Computed values

- alpha-quartz silicon(IV) oxide, oxygen vacancy defect (Vac_O), charge +1, spin 1/2, about C1 symmetry, nucleus: O with 2 Si at 1.61 to 1.62 Å, 1.62 Å from the atom with the most spin, the highest in isotropic coupling's size of 3 such: HSE06 (remark: this charge is never the stable one) isotropic ¹⁷O hyperfine coupling a -94.9 MHz, axial ¹⁷O hyperfine coupling b (A∥ = a + 2b) -8.27 MHz, quadrupole coupling eQVzz/h of ¹⁷O -5.39 MHz, field-gradient asymmetry η 0.15, net spin on the atom (in its Voronoi cell) 0.061 electrons, net s spin on the atom (in its PAW sphere) 0.011 electrons
- ferroelectric orthorhombic hafnium dioxide, oxygen-site carbon (C_O), charge +3, spin 1/2, on the O site with 4 Hf at a mean 2.18 Å, about C1 symmetry, nucleus: O with 4 Hf at 2.11 to 2.33 Å, 2.71 Å from the atom with the most spin: r2SCAN on HSE06 geometries (remark: the electron may be partly the host's own; in a test radical the isotropic part was over 25% off the all-electron value) isotropic ¹⁷O hyperfine coupling a -22.2 MHz, axial ¹⁷O hyperfine coupling b (A∥ = a + 2b) -6.01 MHz
- InGaZnO4 (indium gallium zinc oxide) (P2/m, #10), zinc-site lithium (Li_Zn), Ga and Zn ordered in rows, charge +1, spin 1, about C1 symmetry, nucleus: O with 1 Li at 1.95 Å and 3 In at 2.14 to 2.16 Å, 2.83 Å from the atom with the most spin: PBEsol on HSE06 geometries isotropic ¹⁷O hyperfine coupling a -3.62 MHz, axial ¹⁷O hyperfine coupling b (A∥ = a + 2b) 4.94 MHz, quadrupole coupling eQVzz/h of ¹⁷O 1.22 MHz, net spin on the atom (in its Voronoi cell) 0.124 electrons
- α-aluminium oxide, oxygen divacancy (Vac_O–Vac_O), charge +1, spin 1/2, about Ci symmetry, nucleus: O with 4 Al at 1.87 to 1.96 Å, 3.22 Å from the atom with the most spin, mean of 2 alike: DD-PBE0 on HSE06 geometries isotropic ¹⁷O hyperfine coupling a -15.2 MHz, axial ¹⁷O hyperfine coupling b (A∥ = a + 2b) -2.94 MHz, quadrupole coupling eQVzz/h of ¹⁷O 2.88 MHz, net spin on the atom (in its Voronoi cell) 0.024 electrons